With r²SCAN, we obtain for a neutral Ga-on-Sn antisite in CuGaSnSe4 in I-4 (35-atom cell) an average outward relaxation of the first-neighbor shell around the defect of -0.133 Å and a maximum host-atom displacement of 0.134 Å.
Calculations on Ca$_{3}$ZnN in #221 with r²SCAN yield a DOS within ~0.4 eV of E$_{F}$ of 0.586 states/eV per atom.
Calculations on $\mathrm{Ru_{Ca}}$ in calcium pyroniobate in #227 (1/8 substitution) with r²SCAN yield a total spin moment m$_{s}$ of the cell of 4 Bohr magnetons and a highest spin magnetic moment among all atomic sites of 2.519 Bohr magnetons.
With r²SCAN+D3(BJ)-ATM, we obtain for Sr2Ca3Zn2 in C2/m a formation enthalpy of -0.10 eV per atom.